Calculated properties

DFT (r2SCAN) predicts that Nb at the Hf position next to interstitial O (Nb_Hf–O_i) in monoclinic hafnia (charge -1) has an average Bader charge of 2 O atoms 4.1 Å from the defect center (lower-valued of 2 types at that distance) of -1.35 e, a Bader charge of one O atom 4.1 Å from the defect center (higher value of the 2 types at that distance) of -1.26 e and a q_Bader(O) for one atom 5.0 Å from the defect center of -1.36 e.